First-principles data

Within PBEsol on r2SCAN geometries, a struck C lattice atom in carbon (C) in Fd-3m (E<sub>PKA</sub> = 35.7 eV, single run, coordination 4 C, 184-atom box, 0 K, recoil angle ≈3° to [111] and 3° to a PKA-to-neighbor bond vector, impact parameter b = 0.1 Å for C 1.5 Å ahead) (remark: not checked against measurements) is found to have a maximum potential energy along the trajectory relative to the perfect crystal of 27.10 eV. A struck Ge lattice atom in germanium (Ge) in Fd-3m (PKA coordinated by 4 Ge, 144-atom supercell, 0 K, recoil direction [-0.04 -0.73 1], 35° from the direction to a bonded neighbor, impact parameter 0.6 Å with the Ge atom 4.0 Å ahead, single trajectory, PKA energy 51.4 eV) was studied in RPBE on r2SCAN geometries (remark: not checked against measurements), where its maximum potential energy along the trajectory relative to the perfect crystal equals 32.13 eV. A struck Ge lattice atom in SiGe in F-43m (one 24.8 eV recoil event along [0.75 0.4 1] in a 144-atom cell at 0 K, 4-fold coordinated by Si, launched 54° from the vector to a bonded neighbour, initial line of flight passing 1.3 Å from the Ge atom 3.7 Å ahead) was studied in r2SCAN molecular dynamics, where its excess potential energy over the defect-free crystal at t = 59.01 fs equals 11.05 eV, its excess potential energy over the defect-free crystal at t = 88.58 fs equals 14.18 eV, its excess potential energy over the defect-free crystal at t = 132.72 fs equals 18.33 eV, its excess potential energy over the defect-free crystal at t = 199.98 fs equals 17.76 eV, its excess potential energy over the defect-free crystal at t = 295.57 fs equals 17.59 eV and its excess potential energy over the defect-free crystal at t = 444.6 fs equals 14.49 eV. A struck N lattice atom in aluminum nitride (AlN) in P6<sub>3</sub>mc (B4 (wurtzite) structure, knock-on atom with 4 bonds to Al, 192-atom box at 0 K, knock-on direction [0.19 0.81 -1 0.17], 14° from aiming at a first neighbour, Al atom at forward distance 1.8 Å and lateral offset 0.4 Å, one simulation with 61.6 eV initial kinetic energy) was studied in PBEsol on r2SCAN geometries (remark: not checked against measurements), where its maximum potential energy along the trajectory relative to the perfect crystal equals 41.78 eV. A struck N lattice atom in silicon nitride (Si<sub>3</sub>N<sub>4</sub>) (beta-Si<sub>3</sub>N<sub>4</sub> lattice, 182 atoms, 0 K, site with 3 Si nearest neighbours and on no triad axis, [0.1 -0.05 -0.05 1] knock-on at 38° to an outgoing bond vector, extrapolating to pass 1.1 Å from a Si site after 1.4 Å, single run at recoil energy 20.6 eV) was studied in r2SCAN molecular dynamics, where its excess potential energy over the defect-free crystal at t = 292.77 fs equals 13.55 eV. Within RPBE on r2SCAN geometries, a struck Si lattice atom in silicon (Si) in Fd-3m (E<sub>PKA</sub> = 15.7 eV, single run, coordination 4 Si, 144-atom box, 0 K, recoil angle ≈3° to [100] and 52° to a PKA-to-neighbor bond vector, impact parameter b = 1.9 Å for Si 1.4 Å ahead) (remark: not checked against measurements) is found to have a maximum potential energy along the trajectory relative to the perfect crystal of 12.75 eV. Within PBEsol on r2SCAN geometries, a recoiling O atom in Si2N2O (sinoite structure, axes c < b < a, bonded to 2 Si, 200-atom cell at 0 K, kicked about 3° off [0-10], 100° from pointing at a bonded neighbour, one trajectory after a recoil of 13.1 eV) (remark: not checked against measurements) is found to have a maximum potential energy along the trajectory relative to the perfect crystal of 10.73 eV. Within r2SCAN molecular dynamics, a struck O lattice atom in alumina (Al<sub>2</sub>O<sub>3</sub>) (corundum, CN = 4 (Al), 190 atoms, 0 K, one run with E<sub>PKA</sub> = 46.9 eV, direction [0.96 -1 0.04 0.74], 29° off a PKA-to-ligand vector, impact parameter b = 0.8 Å to O 2.6 Å ahead) is found to have an excess potential energy over the defect-free crystal at t = 28.35 fs of 28.17 eV, an excess potential energy over the defect-free crystal at t = 42.49 fs of 32.57 eV, an excess potential energy over the defect-free crystal at t = 63.22 fs of 33.50 eV, an excess potential energy over the defect-free crystal at t = 92.59 fs of 27.01 eV, an excess potential energy over the defect-free crystal at t = 139.61 fs of 25.88 eV and an excess potential energy over the defect-free crystal at t = 211.01 fs of 24.00 eV. Within r2SCAN molecular dynamics, a struck Si lattice atom in silica (SiO<sub>2</sub>) (α-quartz structure, bonded to 4 O, 180-atom cell at 0 K, kicked about 3° off the line of one of its bonds, away from that neighbour, 66° from pointing at a bonded neighbour, 68° from the c axis, on a line that passes 1.4 Å from the Si atom 4.7 Å ahead, one trajectory after a recoil of 39.1 eV) is found to have an excess potential energy over the defect-free crystal at t = 3.43 fs of 3.47 eV, an excess potential energy over the defect-free crystal at t = 4.83 fs of 4.96 eV, an excess potential energy over the defect-free crystal at t = 7.72 fs of 7.33 eV, an excess potential energy over the defect-free crystal at t = 10.74 fs of 10.31 eV, an excess potential energy over the defect-free crystal at t = 16.43 fs of 16.18 eV and an excess potential energy over the defect-free crystal at t = 25.1 fs of 23.68 eV. Within RPBE on r2SCAN geometries, a struck O lattice atom in magnesium oxide (MgO) in Fm-3m (E<sub>PKA</sub> = 74 eV, single run, coordination 6 Mg, 184-atom box, 0 K, recoil angle ≈3° to [211] and 33° to a PKA-to-neighbor bond vector, impact parameter b = 1.1 Å for Mg 1.8 Å ahead) (remark: not checked against measurements; the pseudopotentials are a few % off in the closest collision) is found to have a maximum potential energy along the trajectory relative to the perfect crystal of 52.15 eV. A struck C lattice atom in silicon carbide (SiC) in F-43m (one 20.6 eV recoil event along [0.17 -1 0.01] in a 184-atom cell at 0 K, 4-fold coordinated by Si, launched 48° from the vector to a bonded neighbour, initial line of flight passing 0.7 Å from the C atom 4.3 Å ahead) was studied in r2SCAN molecular dynamics, where its excess potential energy over the defect-free crystal at t = 25.39 fs equals 15.82 eV, its excess potential energy over the defect-free crystal at t = 35.58 fs equals 17.88 eV, its excess potential energy over the defect-free crystal at t = 54.04 fs equals 18.18 eV, its excess potential energy over the defect-free crystal at t = 81.94 fs equals 16.38 eV, its excess potential energy over the defect-free crystal at t = 120.74 fs equals 16.80 eV and its excess potential energy over the defect-free crystal at t = 180.21 fs equals 16.47 eV. Within r2SCAN molecular dynamics, a recoiling O atom in HfO2 (monoclinic baddeleyite structure, axes a < b < c, β = 99°, bonded to 3 Hf, 192-atom cell at 0 K, kicked along [-1 -0.35 0.36], 68° from pointing at a bonded neighbour, on a line that passes 0.8 Å from the Hf atom 3.5 Å ahead, one trajectory after a recoil of 35.7 eV) is found to have an excess potential energy over the defect-free crystal at t = 27.79 fs of 21.58 eV, an excess potential energy over the defect-free crystal at t = 41.91 fs of 20.83 eV, an excess potential energy over the defect-free crystal at t = 62.29 fs of 23.47 eV, an excess potential energy over the defect-free crystal at t = 93.77 fs of 20.92 eV, an excess potential energy over the defect-free crystal at t = 139.63 fs of 19.41 eV and an excess potential energy over the defect-free crystal at t = 211.29 fs of 17.45 eV. Within DFT (r2SCAN), a struck As lattice atom in gallium arsenide (GaAs) in F-43m (PKA coordinated by 4 Ga, 144-atom supercell, 0 K, recoil direction [1 0.08 0.09], 55° from the direction to a bonded neighbor, impact parameter 1.5 Å with the Ga atom 4.5 Å ahead, single trajectory, PKA energy 14.3 eV) (remark: not checked against measurements) is found to have a maximum potential energy along the trajectory relative to the perfect crystal of 12.39 eV.